Calculations on the neutral cadmium vacancy (VCd) (site 3 of 3) in ordered Mg0.25Cd0.75Se in #156 (32 atoms/cell) with rev-vdW-DF2 yield a calculated max. energy gap near E_F of 0.912 eV and a calculated E_LUMO − E_HOMO of 0.000 eV. With hybrid DFT (HSE06), we obtain for CsCNSe in Pnma a calculated E_gap of 4.8 eV. With DFT (LDA), we obtain for selenium incorporated on the phosphorus sublattice (SeP) (site 5 of 7) in Al5 Ga2 P7 in #160 (on 1 of 21 sublattice sites) (remark: doubtful) a net magnetic moment of the simulation cell (spin only) of 0.000 μB and a maximum spin magnetic moment on a single atom of 0.000 μB. Calculations on Fe1 Ir1 Rh1 Sc1 (1 1 0) in #216 (6.5 Å slab) with BLYP yield a magnetic moment of 1.0 Bohr magnetons per atom. Calculations on Cl3 Li2 Tl1 in #115 with WC yield a second-order elastic constant C44 of 10.24 GPa, a Poisson's ratio from the Hill-averaged bulk and shear moduli of 0.343, a polycrystalline longitudinal sound velocity of 3.131 km s⁻¹, a S-wave velocity of the polycrystalline material of 1.531 km s⁻¹ and a θ_D from the mean sound velocity of 179.8 K. Calculations on the neutral strontium vacancy (VSr) (site 2 of 2) in Fe2 O9 Sr3 Ti1 in #164 (vs. pure elements, 45 atoms/cell) with optB88-vdW (remark: doubtful: it includes the strain energy of another functional's geometry) yield an E_f of 8.8 eV. Calculations on Co1 Mn1 O4 (1 1 0) in #74 (8.0 Å slab) with HISS yield a maximum spin magnetic moment on a single atom of 2.844 μB. Calculations on Cd3 Mg2 S1 Te4 (0 1 0) in #8 (6.7 Å slab) with DFT-PBEsol yield an ionization potential of 5.5 eV. Calculations on a neutral Mg vacancy in Mg4RhGa in I4/mcm (24-atom cell, from the pure elements) with DFT (r2SCAN) yield an E_f of 1.2 eV. With DFT-PBEsol, we obtain for As3 B5 P1 Sb1 in #160 a frequency of the lowest Γ-point optical mode (negative values denote imaginary frequencies) of 82.41 cm-1. With DFT (r2SCAN), we obtain for Al1 Cu2 In1 Te4 (1 0 0) in #82 (9.1 Å slab) an electron affinity (EA) of 3.8 eV. Calculations on Co substituting for Ru in RuTlF6 in R-3 (1 in 4) with DFT-PBEsol (remark: doubtful: the moment doesn't fit the electron count, so bands are partly filled on this k-mesh) yield a net magnetic moment of the simulation cell (spin only) of 10.63 μB and a maximum spin magnetic moment on a single atom of 1.674 μB. With SCAN+rVV10, we obtain for niobium incorporated on the selenium sublattice (NbSe) in nickel selenate (NiSeO4) in #63 (on 1 of 6 sublattice sites) (remark: doubtful: it includes the strain energy of another functional's geometry) a substitution energy E_sub of -5.8 eV. With EAM (force field), we obtain for Al1 Cu2 Ni1 in #139 (remark: doubtful: it relaxed to a cell whose proportions differ from the given one's by over 8%) a mean atomic volume of 13 Å^3/atom. Calculations on Cu3 Pt1 (0001) in #194 (8.4 Å slab) with DFT-PBEsol yield a surface energy per unit area of 1.7 J/m^2. With DFT-PBEsol, we obtain for Y3MnAl3Si2 in P-62m a formation energy per atom of -0.6 eV per atom. With r2SCAN+rVV10, we obtain for selenium incorporated on the antimony sublattice (SeSb) (site 6 of 6) in Al5 In1 Sb6 in #6 (on 1 of 12 sublattice sites) (remark: doubtful: it includes the strain energy of another functional's geometry) a substitution energy E_sub of 0.2 eV. With DFT-PBEsol, we obtain for aluminum incorporated on the gallium sublattice (AlGa) in Ga1 Se4 Ta4 Te4 in #216 (on 1 of 4 sublattice sites) a substitution energy E_sub of -0.1 eV. With PET-OMat-S (machine-learned potential), we obtain for Zr2WTiTe8 in C2/m (remark: doubtful: it includes the strain energy of another functional's geometry) a formation energy per atom of -0.6 eV per atom. With DFT-PBEsol, we obtain for Ag2 Ga2 S1 Se3 (1 0 0) in #5 (5.4 Å slab) a surface energy per unit area of 0.7 J/m^2. With hybrid DFT (HSE06), we obtain for silicon incorporated on the gallium sublattice (SiGa) in Ga2 Pt9 Ta1 in #123 (on 1 of 8 sublattice sites) (remark: doubtful: it includes the strain energy of another functional's geometry) a substitution energy E_sub of 0.5 eV. With BEEF-vdW, we obtain for Fe4 Ni3 Rh1 in #51 a density of states N(E) averaged over approximately E_F ± 0.4 eV of 0.965 states/eV per atom, a degree of spin polarisation around E_F of -48.55 % and a maximum spin magnetic moment on a single atom of 2.744 μB. Calculations on Mo1 O4 Ta1 (1 0 0) in #65 (10.4 Å slab) with BEEF-vdW yield a calculated E_gap of 0.0 eV. Calculations on Au1 Ni1 Sn4 (0 1 0) in #14 (12.7 Å slab) with r2SCAN+rVV10 yield a density of states N(E) averaged over approximately E_F ± 0.2 eV of 0.476 states/eV per atom. With MACE-MPA-0 (machine-learned potential), we obtain for Ca2 Rh1 Zn3 (10-10) in #194 (13.8 Å slab) a surface energy per unit area of 0.7 J/m^2. Calculations on the neutral fluorine vacancy (VF) (2-fold site) in Ag2 Au1 F6 Ga1 in #12 (30 atoms/cell) with r2SCAN+D3(BJ) yield a calculated max. energy gap near E_F of 0.943 eV and a calculated E_LUMO − E_HOMO of 0.000 eV. With PBEsol+DMFT, we obtain for P4 Ti1 in #15 a largest paramagnetic-state d-shell local moment at long times of 0.381 μB, a max. instantaneous d moment of 1.659 μB and a quasiparticle mass renormalisation of 1.331. Calculations on a (1 0 0) slab of uranium borocarbide (UBC) in #63 (7.2 Å slab) with PBEsol+SOC (remark: doubtful: it includes the strain energy of another functional's geometry) yield a surface energy per unit area of 2.9 J/m^2. With r2SCAN+D3(BJ)-ATM, we obtain for B5 C1 Mo10 in #67 (pair in the middle configuration) (remark: doubtful: it includes the strain energy of another functional's geometry) a pair binding energy (negative = bound) of 0.058 eV. Calculations on N1 Ti1 W1 in #109 with PET-MAD-S 1.6 (machine-learned potential) yield a Voigt–Reuss–Hill shear modulus of 85.69 GPa, a modulus of elasticity (Hill average) of 229.9 GPa, a second-order elastic constant C11 of 456.2 GPa, a second-order elastic constant C12 of 165.5 GPa, a second-order elastic constant C13 of 212.2 GPa and a second-order elastic constant C33 of 228.0 GPa. With HISS, we obtain for Ga1 N1 Ti2 (11-20) in #160 (7.4 Å slab) a density of states N(E) averaged over approximately E_F ± 0.2 eV of 0.405 states/eV per atom. With DFT (LDA), we obtain for Cs2SrSn2S4 in C2/m a frequency of the lowest Γ-point optical mode (negative values denote imaginary frequencies) of 27.68 cm-1.